- wurtzite AlN (space group P63mc): DFT (LDA) average electron effective mass 0.32 mₑ
- NbTiN2 (niobium titanium nitride) (space group R3m): DFT-r2SCAN N(E) within ~0.2 eV of EF 0.532 states/eV per atom, average electron speed at the Fermi level 4.233 10⁵ m/s